First-principles data

[transition-state theory on rev-vdW-DF2//r2SCAN+rVV10] β2(2×4) InAs (001) slab with an otherwise bare surface, reaction H2(g) + Cl* → H* + HCl(g) (exchange with a surface group; the molecule's H atom bonds to the surface group's Cl atom, and the rest of the molecule stays on the surface) at a surface In atom at the trench's edge, a neighbouring As bears H, 2.96 nm² cell (remark: not checked against measurements; the products lie above the transition state): log10 of the rate of crossing the barrier in s⁻¹ (from the gas at 1 Torr, per free site, 400 °C) = -3.9, log10 of the rate of crossing the barrier in s⁻¹ (from the gas at 1 Torr, per free site, 550 °C) = -2.6, log10 of the rate of crossing the barrier in s⁻¹ (from the gas at 1 Torr, per free site, 700 °C) = -1.7
[transition-state theory on rev-vdW-DF2//r2SCAN+rVV10] Al(111) clean surface, reaction Si2H6 → SiH3* + SiH3* (dissociative adsorption), 1.10 nm² cell (remark: r2SCAN+rVV10 missed its lab check on barriers; a lower path may exist): log10 of the rate of crossing the barrier in s⁻¹ (from the gas at 1 Torr, per free site, 100 °C) = -9.8, log10 of the rate of crossing the barrier in s⁻¹ (from the gas at 1 Torr, per free site, 200 °C) = -7.0, log10 of the rate of crossing the barrier in s⁻¹ (from the gas at 1 Torr, per free site, 300 °C) = -5.1, log10 of the rate of crossing the barrier in s⁻¹ (from the gas at 1 Torr, per free site, 400 °C) = -3.7, log10 of the rate constant of crossing the barrier in s⁻¹ (from the adsorbed state, 100 °C) = -3.9, log10 of the rate constant of crossing the barrier in s⁻¹ (from the adsorbed state, 200 °C) = -0.4
[transition-state theory on RPBE//r2SCAN+rVV10] InP(110) clean surface, reaction H2O → OH* + H* (dissociative adsorption), 1.47 nm² cell (remark: r2SCAN+rVV10 missed its lab check on barriers): log10 of the rate of crossing the barrier in s⁻¹ (from the gas at 1 Torr, per free site, 100 °C) = -9.6, log10 of the rate of crossing the barrier in s⁻¹ (from the gas at 1 Torr, per free site, 200 °C) = -7.1, log10 of the rate of crossing the barrier in s⁻¹ (from the gas at 1 Torr, per free site, 300 °C) = -5.5, log10 of the rate of crossing the barrier in s⁻¹ (from the gas at 1 Torr, per free site, 400 °C) = -4.3, log10 of the rate constant of crossing the barrier in s⁻¹ (from the adsorbed state, 100 °C) = -4.8, log10 of the rate constant of crossing the barrier in s⁻¹ (from the adsorbed state, 200 °C) = -1.2
[transition-state theory on r2SCAN+rVV10] GaAs (110) surface, otherwise clean, reaction AsH3(g) + CH3* → AsH2* + CH4(g) (exchange with a surface group; the molecule's H atom bonds to the surface group's C atom, and the rest of the molecule stays on the surface) at a surface Ga atom, a neighbouring As bears H, 1.35 nm² cell (remark: not checked against measurements): log10 of the rate of crossing the barrier in s⁻¹ (from the gas at 1 Torr, per free site, 400 °C) = -0.9, log10 of the rate of crossing the barrier in s⁻¹ (from the gas at 1 Torr, per free site, 550 °C) = -0.4, log10 of the rate of crossing the barrier in s⁻¹ (from the gas at 1 Torr, per free site, 700 °C) = 0.0, log10 of the rate constant of crossing the barrier in s⁻¹ (from the adsorbed state, 400 °C) = 4.4, log10 of the rate constant of crossing the barrier in s⁻¹ (from the adsorbed state, 550 °C) = 5.7, log10 of the rate constant of crossing the barrier in s⁻¹ (from the adsorbed state, 700 °C) = 6.6
[transition-state theory on HSE06-D3(BJ)//r2SCAN+rVV10 with a CCSD(T) cluster correction] H/Si(100)-(2×1) with H-Si-Si-H dimers, etch step (*Si)2(*SiH)Si• + CH3F(g) → (*Si)2(*SiH)SiF + CH3(g) (the dangling bond taking F from CH3F), 1.18 nm² cell (remark: this method missed its lab check on barriers; semilocal DFT tends to lower or remove radicals' barriers): log10 of the rate of crossing the barrier in s⁻¹ (from the gas at 1 Torr, per free site, 25 °C) = -12.0, log10 of the rate of crossing the barrier in s⁻¹ (from the gas at 1 Torr, per free site, 250 °C) = -5.1, log10 of the rate of crossing the barrier in s⁻¹ (from the gas at 1 Torr, per free site, 600 °C) = -1.3, log10 of the rate constant of crossing the barrier in s⁻¹ (from the adsorbed state, 25 °C) = -5.2, log10 of the rate constant of crossing the barrier in s⁻¹ (from the adsorbed state, 250 °C) = 2.5
[transition-state theory on HSE06-D3(BJ)//r2SCAN+rVV10 with a ωB97M-V cluster correction] otherwise H-covered Ge(001)-2×1, reaction Ge2H6(g) → GeH3* + GeH3* (dissociative adsorption; GeH3 goes to the Ge atom and GeH3 to the Ga atom) at the two atoms of one dimer (bare Ge and bare Ga), 2.56 nm² cell (remark: r2SCAN+rVV10 missed its lab check on barriers): log10 of the rate of crossing the barrier in s⁻¹ (from the gas at 1 Torr, per free site, 300 °C) = -1.3, log10 of the rate of crossing the barrier in s⁻¹ (from the gas at 1 Torr, per free site, 400 °C) = -0.8, log10 of the rate of crossing the barrier in s⁻¹ (from the gas at 1 Torr, per free site, 500 °C) = -0.4, log10 of the rate constant of crossing the barrier in s⁻¹ (from the adsorbed state, 300 °C) = 4.4, log10 of the rate constant of crossing the barrier in s⁻¹ (from the adsorbed state, 400 °C) = 5.7, log10 of the rate constant of crossing the barrier in s⁻¹ (from the adsorbed state, 500 °C) = 6.6
[transition-state theory on RPBE//r2SCAN+rVV10] α-cristobalite SiO2(101) with 4.9 single silanols per nm², reaction O-AlMe2* + H2O2 → O-AlMe(OMe)* + H2O (oxidant's insertion; following O-H* + AlMe3 → O-AlMe2* + CH4; the grafted Al is bonded to one O and one OH of the surface), 1.63 nm² cell (remark: not checked against measurements; a lower path may exist): log10 of the rate of crossing the barrier in s⁻¹ (from the gas at 1 Torr, per free site, 300 °C) = 4.8, log10 of the rate of crossing the barrier in s⁻¹ (from the gas at 1 Torr, per free site, 400 °C) = 4.7
[transition-state theory on rev-vdW-DF2//r2SCAN+rVV10] Si0.5Ge0.5(100), with OH on each dimer's Si and H on its Ge, on alternate sides of the row, etch step (*Ge)2(*GeH)Si(OH) + HBr(g) → (*Ge)(*GeH)SiBr(OH) + *GeH (HBr breaking the Si-Ge back bond), at the Si that starts bonded to O at 1.66, Ge at 2.39, Ge at 2.39 and Ge at 2.46 Å, whose 2.39 Å bond breaks, 1.22 nm² cell (remark: r2SCAN+rVV10 missed its lab check on barriers; one random arrangement of the alloy): log10 of the rate of crossing the barrier in s⁻¹ (from the gas at 1 Torr, per free site, 25 °C) = -2.5, log10 of the rate of crossing the barrier in s⁻¹ (from the gas at 1 Torr, per free site, 250 °C) = -0.6, log10 of the rate of crossing the barrier in s⁻¹ (from the gas at 1 Torr, per free site, 600 °C) = 0.6, log10 of the rate constant of crossing the barrier in s⁻¹ (from the adsorbed state, 25 °C) = 0.7, log10 of the rate constant of crossing the barrier in s⁻¹ (from the adsorbed state, 250 °C) = 5.8, log10 of the rate constant of crossing the barrier in s⁻¹ (from the adsorbed state, 600 °C) = 8.5